Computed values

Crystal, Case, Theory, Remark, Log10 of the uptake rate on TiN(100) over that on SiO2 (150 °C), Log10 of the uptake rate on TiN(100) over that on SiO2 (250 °C)
bare TiN(100) vs. amorphous SiO2 (4.1 OH nm⁻²), "initial uptake of (2,4-dimethylpentadienyl)(ethylcyclopentadienyl)ruthenium after the inhibitor acetic acid (100 Pa; a layer with a one-molecule gap in each cell wherever it stays), precursor at 10 Pa", transition-state theory on r2SCAN+rVV10 (no better than guessing on published processes), "this method missed its lab check on sticking probabilities; first steps on ideal surfaces, not a film's selectivity; one patch of a glass that a learned potential made; the slab has a lower form; this approach missed its lab check on selectivity; uptake on SiO2 may be too low; uptake on TiN(100) is rough", -17.3, -14.0